Computed values

Within GGA-PBEsol, cubic Ga₄P₃N [P4̄3m, No. 215] is found to have a D(E) averaged from about 0.4 eV below to about 0.4 eV above E_F of 0.043 states/eV per atom, a Voigt–Reuss–Hill shear modulus of 57.86 GPa, an E_VRH of 145.4 GPa, a highest Gamma-point phonon wavenumber of the calculated cell of 465.1 cm⁻¹, a mixing energy relative to GaP and GaN in the F4̄3m structure of 153.5 meV per atom and a Poisson's ratio ν_H in the Hill approximation of 0.256.
rhombohedral TiRu [R3̄m, No. 166] was studied in optB88-vdW, where its D(E) averaged from about 0.4 eV below to about 0.4 eV above E_F equals 0.335 states/eV per atom.
AgPb [P4/mmm] was studied in GGA-PBE, where its D(E) averaged from about 0.4 eV below to about 0.4 eV above E_F equals 0.365 states/eV per atom.
hcp Mg [P63/mmc] was studied in GGA-PBEsol (remark: doubtful), where its D(E) averaged from about 0.4 eV below to about 0.4 eV above E_F equals 0.372 states/eV per atom.
pyrite-type osmium(IV) sulfide was studied in GGA-PBE (remark: doubtful), where its D(E) averaged from about 0.4 eV below to about 0.4 eV above E_F equals 0.058 states/eV per atom.
Within vdW-DF2, niobium metal is found to have a D(E) averaged from about 0.4 eV below to about 0.4 eV above E_F of 1.491 states/eV per atom.
B2 cobalt monoaluminide [Pm3̄m, No. 221] was studied in revTPSS, where its D(E) averaged from about 0.4 eV below to about 0.4 eV above E_F equals 0.396 states/eV per atom.
Within GGA-PBEsol, cubic Zr₃V [Fm3̄m, No. 225] is found to have a D(E) averaged from about 0.4 eV below to about 0.4 eV above E_F of 1.554 states/eV per atom, an electron spin polarization in an energy window around E_F of -4.96 % and a largest local spin magnetic moment μ_spin of 1.693 μ_B.
MgSc3B8 [P6/mmm] was studied in GGA-PBEsol, where its D(E) averaged from about 0.4 eV below to about 0.4 eV above E_F equals 0.291 states/eV per atom, its Voigt–Reuss–Hill shear modulus equals 182.0 GPa, its E_VRH equals 413.0 GPa, its elastic tensor component C11 equals 491.7 GPa, its elastic tensor component C13 equals 62.25 GPa and its elastic tensor component C33 equals 366.1 GPa.
Within LDA, Ba3Zn2Cd [P-3m1] is found to have a D(E) averaged from about 0.4 eV below to about 0.4 eV above E_F of 0.801 states/eV per atom, a Voigt–Reuss–Hill shear modulus of 17.08 GPa, an E_VRH of 42.72 GPa, a highest Gamma-point phonon wavenumber of the calculated cell of 106.4 cm⁻¹, a mixing energy relative to BaCd and BaZn in the Pm3̄m structure of 6.059 meV per atom and a Poisson's ratio ν_H in the Hill approximation of 0.250.
cubic In₄P₃N [P4̄3m, No. 215] was studied in SCAN (remark: doubtful), where its D(E) averaged from about 0.4 eV below to about 0.4 eV above E_F equals 0.036 states/eV per atom.
Within revTPSS, B1 yttrium monosulphide is found to have a D(E) averaged from about 0.4 eV below to about 0.4 eV above E_F of 0.428 states/eV per atom.
tetragonal indium metal [I4/mmm, No. 139] was studied in GGA-PBEsol, where its D(E) averaged from about 0.4 eV below to about 0.4 eV above E_F equals 0.426 states/eV per atom.
Sc3PbS4 [Pm-3m] was studied in vdW-DF-cx, where its D(E) averaged from about 0.4 eV below to about 0.4 eV above E_F equals 0.526 states/eV per atom.
cubic CrMo [Pm3̄m, No. 221] was studied in LAK, where its D(E) averaged from about 0.4 eV below to about 0.4 eV above E_F equals 0.568 states/eV per atom and its ΔE_mix vs. Im3̄m Cr and Im3̄m Mo equals 46.06 meV per atom.
Within LDA, cubic ordered Mg₀.₇₅Cd₀.₂₅Ag [Im3̄m, No. 229] is found to have a D(E) averaged from about 0.4 eV below to about 0.4 eV above E_F of 0.269 states/eV per atom.
Within GGA-PBEsol, cubic LiNi₃H₄ [Pm3̄m, No. 221] is found to have a D(E) averaged from about 0.4 eV below to about 0.4 eV above E_F of 0.325 states/eV per atom, a Voigt–Reuss–Hill shear modulus of 78.19 GPa, an E_VRH of 203.9 GPa, a highest Gamma-point phonon wavenumber of the calculated cell of 1221 cm⁻¹, a mixing energy relative to NiH and LiH in the Fm3̄m structure of -18.05 meV per atom and a Poisson's ratio ν_H in the Hill approximation of 0.304.
Within GGA-PBE, cubic BeAlNi₂ [Fm3̄m, No. 225] is found to have a D(E) averaged from about 0.4 eV below to about 0.4 eV above E_F of 0.518 states/eV per atom, a Voigt–Reuss–Hill shear modulus of 51.52 GPa, an E_VRH of 140.1 GPa, a highest Gamma-point phonon wavenumber of the calculated cell of 383.5 cm⁻¹ and a Poisson's ratio ν_H in the Hill approximation of 0.360.
Within revPBE, tetragonal MgPbSe₂ [P4/mmm, No. 123] is found to have a D(E) averaged from about 0.4 eV below to about 0.4 eV above E_F of 0.047 states/eV per atom.
Within revPBE, AlB2-type molybdenum diboride is found to have a D(E) averaged from about 0.4 eV below to about 0.4 eV above E_F of 0.481 states/eV per atom.
Within GGA-PBEsol, body-centered cubic gold is found to have a D(E) averaged from about 0.4 eV below to about 0.4 eV above E_F of 0.305 states/eV per atom and a highest Gamma-point phonon wavenumber of the calculated cell of 154.6 cm⁻¹.
Within rSCAN, cubic Al₃Pb [Pm3̄m, No. 221] (remark: doubtful) is found to have a D(E) averaged from about 0.4 eV below to about 0.4 eV above E_F of 0.463 states/eV per atom.
Within GGA-PBEsol, cubic AuGa₂ [Fm3̄m, No. 225] is found to have a D(E) averaged from about 0.4 eV below to about 0.4 eV above E_F of 0.305 states/eV per atom, a directionally averaged bare plasma frequency of 7.641 eV and an orientationally averaged ρλ figure of merit of 10.23 10⁻¹⁶ Ω m².
tetragonal ordered Al₀.₅In₀.₅ [P4/mmm, No. 123] was studied in GGA-PBEsol, where its D(E) averaged from about 0.4 eV below to about 0.4 eV above E_F equals 0.429 states/eV per atom and its highest Gamma-point phonon wavenumber of the calculated cell equals 209.9 cm⁻¹.